crystal & method & remark & log10 k_HPL at 100 °C (k in cm³/molecule/s) & log10 k_HPL at 200 °C (k in cm³/molecule/s) & log10 k_HPL at 300 °C (k in cm³/molecule/s) & log10 k_HPL at 400 °C (k in cm³/molecule/s) \\
\hline
MoO2Cl + GeH3Cl abstraction channel of the gas-phase MoO2Cl2 + GeH3 reaction & transition-state theory with Eckart tunneling on ωB97M-V//ωB97X-D3(BJ) & not checked against measurements; part of the path wasn't followed, so the barrier may be higher; overstated, as the saddle lies below the reactants & -12.5 & -12.8 & -12.9 & -13.0 \\